First-principles data

| Crystal | Case | Method | Remark | Mo 3d5/2 core-level binding energy relative to E_F (calibrated against one experimental peak) [eV] | ΔBE(Mo 3d5/2) vs. the substrate peak [eV] |
|---|---|---|---|---|---|
| pristine Mo(110) | surface Mo atom (bonded to 10 Mo, and to 2 C and Co of the adsorbate; 0.2 Å below the adsorbate-free surface's top heavy atom) beside intact adsorbed Co(CO)3(NO), coverage 0.89 per nm² | PBEsol ΔSCF on r2SCAN+rVV10 geometries | its lab check passed, but had no case like this | 227.40 | -0.49 |